compound  symmetry  system  method  result  measured
hexagonal K3Sb  -  -  HSE06@PBE  computed smallest direct gap 0.978 eV  band gap = 1.1 eV (α)
Cd5SeTe4  I4/mmm, no. 139  +1% uniaxial strain along [110]  DFT-PBEsol  volume 26.3 Å³/atom  -